DFT results

HSE06 on r2SCAN geometries predicts that an O atom (bonded to 1 In and 3 Zn at 1.95 to 2.07 Å) in amorphous In-Ga-Zn oxide (In:Ga:Zn = 1:3:6) (defect-free, quenched sample 1) (remark: such values missed their lab check; a learned potential made the glass) has a nuclear quadrupole coupling constant C_Q of ¹⁷O of -3.78 MHz.
HSE06 on r2SCAN geometries gives an O atom (bonded to 3 In and 1 Ga; 3.65 Å from the defect) at interstitial H (charge +1; as a hydroxyl; nearest metals In at 2.7 Å, In at 2.7 Å, In at 2.8 Å, In at 3.2 Å and Ga at 3.4 Å) in amorphous In-Ga-Zn oxide (In:Ga:Zn = 2:1:1) (remark: such values missed their lab check; a learned potential made the glass) a nuclear quadrupole coupling constant C_Q of ¹⁷O of 2.06 MHz.
LAK on r2SCAN geometries gives an O atom (neighbours Ga at 1.86 Å (which has 3 O), Zn at 1.87 Å (4 O), In at 2.06 Å (6 O); 2.84 Å from the defect) at an O vacancy (charge 0; the missing O was bonded to 1 In, 1 Ga and 1 Zn; nearest metals Ga at 1.4 Å, Zn at 1.8 Å, In at 2.2 Å, Zn at 3.0 Å and In at 3.5 Å) in underdense amorphous InGaZnO₄ of density 5.24 g/cm³ (remark: such values missed their lab check; a learned potential made the glass) a nuclear quadrupole coupling constant C_Q of ¹⁷O of 4.90 MHz and an EFG asymmetry parameter η of 0.53.
HSE06 on r2SCAN geometries predicts that an O atom (bonded to 4 In; to 3 In without the defect; 3.94 Å from the defect) at an O vacancy holding one H (charge +1; as H on metal; the missing O was bonded to 4 In; nearest metals In at 2.1 Å, In at 2.2 Å, In at 2.3 Å, In at 3.0 Å and Ga at 3.3 Å) in amorphous In-Ga oxide (In:Ga = 3:1) (remark: such values missed their lab check; a learned potential made the glass) has a nuclear quadrupole coupling constant C_Q of ¹⁷O of 3.40 MHz.
r2SCAN with semicore states gives an O atom (bonded to 2 In and 1 Ga at 1.86 to 2.07 Å) in amorphous indium-gallium oxide (1:1 In:Ga) (quenched, defect-free, sample ID 2) (remark: such values missed their lab check; a learned potential made the glass) a nuclear quadrupole coupling constant C_Q of ¹⁷O of 5.44 MHz.
HSE06 on r2SCAN geometries gives an O atom (bonded to 2 In and 2 Ga; to 2 In and 1 Ga without the defect; 3.44 Å from the defect) at an O vacancy holding one H (charge -1; as H on metal; the missing O was bonded to 2 In and 1 Zn; nearest metals Ga at 1.1 Å, Zn at 1.8 Å, Zn at 2.0 Å, In at 3.3 Å and Zn at 3.4 Å) in amorphous In-Ga-Zn-O (In:Ga:Zn = 3:1:1) (remark: such values missed their lab check; a learned potential made the glass; it may ionize in a larger cell; metals trap two of the electrons, and in HSE06 such forms are almost never as stable as charge +1) a nuclear quadrupole coupling constant C_Q of ¹⁷O of 2.57 MHz.
HSE06 on r2SCAN geometries predicts that an O atom (bonded to 1 In and 2 Zn; 3.11 Å from the defect) at interstitial H (charge -1; as H on metal; nearest metals In at 1.9 Å, In at 1.9 Å, Zn at 3.5 Å, Zn at 3.5 Å and In at 3.6 Å) in amorphous In-Ga-Zn oxide (In:Ga:Zn = 4:2:3) (remark: such values missed their lab check; a learned potential made the glass; usually not the lowest form at this charge; includes a lasting rearrangement of the glass) has a nuclear quadrupole coupling constant C_Q of ¹⁷O of 5.92 MHz.
HSE06 on r2SCAN geometries gives an O atom (bonded to 2 In and 1 Ga; 2.63 Å from the defect) at interstitial H (charge -1; as H on metal; nearest metals Zn at 1.7 Å, In at 2.1 Å, Ga at 2.2 Å, In at 3.2 Å and In at 3.7 Å) in amorphous In-Ga-Zn-O (In:Ga:Zn = 4:1:1) (remark: such values missed their lab check; a learned potential made the glass; usually not the lowest form at this charge; includes a lasting rearrangement of the glass) a nuclear quadrupole coupling constant C_Q of ¹⁷O of 4.57 MHz.